DFT results

ordered Sn0.4Si0.6 in Imm2
functional: PBE+D3(BJ)
calculated band gap: 0.00 eV